[r2SCAN] InGaZnO4 in the amorphous phase, O atom (bonded to 1 In, 1 Ga and 2 Zn; to 1 In, 1 Ga and 1 Zn without the defect; 2.37 Å from the defect) at an O vacancy holding one H (charge +1; as H on metal; the missing O was bonded to 1 Ga and 2 Zn; nearest metals Zn at 1.9 Å, Zn at 2.1 Å, Ga at 2.1 Å, Zn at 2.8 Å and In at 3.3 Å) (remark: such values missed their lab check; a learned potential made the glass; includes a lasting rearrangement of the glass): C_Q (e²qQ/h) of ¹⁷O = -2.39 MHz, EFG asymmetry parameter η = 0.69